Calculated properties

Crystal	Space group	Case	Theory	Remark	Result
wurtzite AlN	P63mc	Sc substituting for Al (Sc_Al)	HSE06 hybrid DFT	at or just beyond a band edge in HSE06	acceptor ionization energy (0/-1) 5.73 eV; trap depth Ec − Et (0/-1) -0.14 eV
monoclinic BeNa2B2O5	C2/c	Si substituting for B (Si_B)	r2SCAN with HSE06 band edges	-	ZPL energy for hole capture by the -1 charge state 4.33 eV; reorganization energy for hole capture by the q = -1 defect 1.85 eV; average phonon energy ⟨ħω⟩ for hole trapping at a defect of charge -1 90 meV; lower-bound Huang-Rhys factor for capture of a hole by the defect with charge -1 20.5; classical nonradiative hole-trapping barrier (defect charge -1 before capture) 0.82 eV; emission peak energy for radiative hole capture in charge state -1 2.47 eV
ErMoO4F	P21/c	Dy on Er's site, in the growth that favours it most	r2SCAN with HSE06 band edges	-	formation energy with the Fermi level at midgap -0.01 eV
rhombohedral Lu4Ba3O9	R32	Zr substituting for Lu (Zr_Lu)	HSE06 hybrid DFT	The perfect crystal gains by a distortion that a defect or a carrier set off in another calculation, so it is probably unstable at 0 K, and these numbers are for the undistorted form	trap level Et − Ev (+1/0) 4.24 eV; donor ionization energy (+1/0) 0.46 eV
cubic V3Zr3C	Fd-3m	dilute Hf solute	r2SCAN meta-GGA	it replaces Zr	enthalpy of dissolution per solute atom at saturation 0.02 eV; solute-induced volume change 0.5 Å³ per solute atom
monoclinic 6H-perovskite Ir2CaBa3O9	-	neutral Ir vacancy (V_Ir), Ir-rich	r2SCAN meta-GGA	-	formation energy before relaxation 8.21 eV; ΔM_tot 0.7 μ_B
Ba0.369Sr0.631O	Fm-3m	random alloy	r2SCAN meta-GGA	-	formation energy per atom -2.87 eV/atom
(011)-oriented monoclinic C12H8Ca2O6 surface	P21/c	O (out of HO) termination above H, H (out of HO) and O	r2SCAN+rVV10	-	shift of the outer O atoms toward the vacuum, relative to the slab midplane -0.80 Å
(001)-oriented tetragonal Zn3MgS4 surface	I-42m	half a plane of Zn termination above 2 S, from the bulk band edges	HSE06 hybrid DFT	-	CBM depth below vacuum 2.89 eV
3C-SiC	F-43m	O substituting for C (O_C)	HSE06 hybrid DFT	-	total spin moment for q = +2 0 μ_B; total spin moment for q = +1 1 μ_B; total spin moment for q = 0 0 μ_B
(10-1)-oriented monoclinic RhNb surface	P2/m	half a plane of Nb termination above Rh	r2SCAN meta-GGA	-	vacuum work function 4.39 eV
(100)-oriented triclinic Sc5Cu5O13 surface	P1	Cu termination above O and, on the other side, O termination above Sc	r2SCAN meta-GGA	-	mean surface energy γ 1.28 J/m²; mean tensile surface stress τ (in-plane average) 0.1 N/m
LiTlNd2Mo4O16	C2/c	Pb on Tl's site	r2SCAN with HSE06 band edges	further charges may be stable; Its formation energy is below zero at every Fermi level, so either the crystal takes up this defect in bulk, or a competing phase that would limit it isn't listed	ZPL energy for hole capture by the 0 charge state 2.59 eV; reorganization energy for hole capture by the q = 0 defect 0.92 eV; average phonon energy ⟨ħω⟩ for hole trapping at a defect of charge 0 79 meV; classical nonradiative hole-trapping barrier (defect charge 0 before capture) 0.76 eV; emission peak energy for radiative hole capture in charge state 0 1.67 eV; emission FWHM at 300 K for hole capture in charge state 0 0.67 eV
Be0.875Zn0.125SiN2	Pna21	random alloy	r2SCAN meta-GGA	-	alloy mixing energy E_mix 20.1 meV atom⁻¹; Ω (regular solution model) 0.735 eV per shared site; crystallographic density Dx 3.49 g/cm³; volume in excess of the Vegard's law prediction 0.3 %
(011)-oriented orthorhombic CrMnZnS4 surface	Imma	half a plane of Cr termination above Zn	r2SCAN meta-GGA	-	vacuum work function 4.54 eV
tetragonal KHF2	-	Ca substituting for K (Ca_K)	r2SCAN with HSE06 band edges	further charges may be stable	number of unpaired spins in charge state +1 0.00; number of unpaired spins in charge state 0 1
Ruddlesden–Popper In2La2BaO7	-	neutral Ba vacancy (V_Ba), Ba-rich	r2SCAN meta-GGA	-	formation energy before relaxation 10.09 eV; ΔM_tot 0.0 μ_B
(101)-oriented tetragonal SnMnCa surface	P4/nmm	Sn termination above Mn	r2SCAN meta-GGA	-	surface energy γ 1.23 J/m²
InAlN2	Pna21	In vacancy	HSE06 hybrid DFT	-	acceptor ionization energy (0/-1) 1.64 eV; trap depth Ec − Et (0/-1) 1.13 eV; trap level Et − Ev (-1/-2) 1.90 eV; trap depth Ec − Et (-1/-2) 0.88 eV; trap level Et − Ev (-2/-3) 2.35 eV; trap depth Ec − Et (-2/-3) 0.42 eV
(101)-oriented tetragonal Ni2ZrSi2 surface	I4/mmm	Ni termination above Si	r2SCAN meta-GGA	-	vacuum work function 4.95 eV
hexagonal La2O3	P-3m1	vacancy of La next to interstitial H	PBE0	-	binding energy for (V_La–H_i)^{-2} formed from V_La^{-3} + H_i^{+1} (energy cost of separating the pair) 1.40 eV; binding energy for (V_La–H_i)^{-4} formed from V_La^{-3} + H_i^{-1} (energy cost of separating the pair) -0.18 eV
orthorhombic Mg3SeS2	Immm	S vacancy (V_S), in the growth that favours it most	r2SCAN with HSE06 band edges	further charges may be stable	defect formation energy of the +2 charge state for EF at the valence band edge -2.78 eV; defect formation energy of the +1 charge state for EF at the valence band edge -0.90 eV; defect formation energy of the 0 charge state for EF at the valence band edge 1.43 eV
α-BeI2	-	interstitial Cu atom (Cu_i)	r2SCAN+rVV10 with HSE06 band edges	-	trap level Et − Ev (+1/-1) 3.04 eV; trap depth Ec − Et (+1/-1) 1.74 eV
YPtSb	F-43m	interstitial H, in the growth that favours it most	r2SCAN with HSE06 band edges	-	defect formation energy of the +1 charge state for EF at the valence band edge 1.58 eV; defect formation energy of the -1 charge state for EF at the valence band edge 2.00 eV